DFT results

Cs2SiP2 (space group Ibam, #72) by HSE06 -> calculated smallest direct band-gap energy Eg,dir 2.42 eV
MgCu2S2 (space group P-3m1, #164) by HSEsol -> calculated smallest direct band-gap energy Eg,dir 2.24 eV, ρ 4.71 g cm⁻³, E_compound − E_competing phases 13 meV atom⁻¹
BiNa3O3 (space group P-1, #2) by PBE -> calculated smallest direct band-gap energy Eg,dir 2.78 eV
TaLuO4 (space group P2/c, #13) by HSE06 -> calculated smallest direct band-gap energy Eg,dir 6.17 eV, ρ 9.41 g cm⁻³, E_compound − E_competing phases -60 meV atom⁻¹; vs observed: TaLuO4 (phase not stated): density = 9.75 g/cm³